First-principles data

Task: estimate the transition-state theory on rev-vdW-DF2//r2SCAN+rVV10 result for the reaction N-Ti(NH2)(NMe2)2* + NH3 → N-Ti(NH2)2(NMe2)* + HNMe2 (co-reactant's ligand exchange; following N-H* + Ti(NMe2)4 → N-Ti(NMe2)3* + HNMe2 and then N-Ti(NMe2)3* + NH3 → N-Ti(NH2)(NMe2)2* + HNMe2; the grafted Ti is bonded to one NH of the surface) on β-Si3N4(0001) surface with 6.0 NH2/nm² and 6.0 NH/nm² (simulation cell of area 1.50 nm²) (remark: r2SCAN+rVV10 missed its lab check on barriers).
Answer: log10 of the rate constant of crossing the barrier in s⁻¹ (from the adsorbed state, 300 °C) 4.8 and log10 of the rate constant of crossing the barrier in s⁻¹ (from the adsorbed state, 400 °C) 5.9

Task: estimate the transition-state theory on HSE06-D3(BJ)//r2SCAN+rVV10 with a ωB97M-V cluster correction result for the reaction O-SiH2Me* + H2O → O-SiHMe(OH)* + H2 (co-reactant's ligand exchange; following O-H* + SiH3Me → O-SiH2Me* + H2; the grafted Si is bonded to one O of the surface) on OH-covered a-SiO2 with 4.1 OH sites per nm² (simulation cell of area 1.45 nm²) (remark: r2SCAN+rVV10 missed its lab check on barriers; one patch of a glass that a learned potential made).
Answer: log10 of the rate constant of crossing the barrier in s⁻¹ (from the adsorbed state, 300 °C) -0.9 and log10 of the rate constant of crossing the barrier in s⁻¹ (from the adsorbed state, 400 °C) 0.8

Q: What does transition-state theory on r2SCAN+rVV10 give for the etch step (*Ge)GeHCl2 + HF(g) + H2O(g) → *GeH + GeHCl2F(g) + H2O(g) (HF breaking the last Ge-Ge back bond, with H2O as the proton's relay) on H-covered Ge(111) with one adatom bound to each topmost Ge (in-plane cell area of 1.25 nm²) (remark: this method missed its lab check on barriers; a lower path may exist)?
A: The log10 of the rate constant of crossing the barrier in s⁻¹ (from the adsorbed state, 25 °C) is -23.1, the log10 of the rate constant of crossing the barrier in s⁻¹ (from the adsorbed state, 250 °C) is -8.4 and the log10 of the rate constant of crossing the barrier in s⁻¹ (from the adsorbed state, 600 °C) is -0.6.

Q: What does transition-state theory on HSE06-D3(BJ)//r2SCAN+rVV10 with a ωB97M-V cluster correction give for the etch step (*Ge)(*GeH)(*Si)Si(OH) + HF(g) + HF(g) → (*Ge)(*Si)SiF(OH) + *GeH2 + HF(g) (HF breaking the Si-Ge dimer bond, with a second HF as the proton's relay) on Si0.5Ge0.5(100), with OH on each dimer's Si and H on its Ge, on alternate sides of the row (at the Si that starts bonded to O at 1.66, Si at 2.36, Ge at 2.40 and Ge at 2.46 Å, whose 2.46 Å bond breaks, 1.22 nm² cell) (remark: r2SCAN+rVV10 missed its lab check on barriers; a higher saddle may lie on the way; one random arrangement of the alloy)?
A: The log10 of the rate constant of crossing the barrier in s⁻¹ (from the adsorbed state, 25 °C) is -15.9, the log10 of the rate constant of crossing the barrier in s⁻¹ (from the adsorbed state, 250 °C) is -3.6 and the log10 of the rate constant of crossing the barrier in s⁻¹ (from the adsorbed state, 600 °C) is 2.9.

Task: estimate the transition-state theory on r2SCAN+rVV10 result for the reaction O-AlMeCl* + O3 → O-AlCl(CH2-OOOH)* (oxidant's insertion; following O-H* + AlMe2Cl → O-AlMeCl* + CH4; the grafted Al is bonded to one O and two OH of the surface) on hydroxyl-covered α-Al2O3(0001) surface bearing 15.3 bridging OH groups nm⁻² (surface supercell of 1.37 nm²) (remark: not checked against measurements; a barrierless path may exist; one determinant describes ozone poorly).
Answer: log10 of the rate constant of crossing the barrier in s⁻¹ (from the adsorbed state, 400 °C) 11.0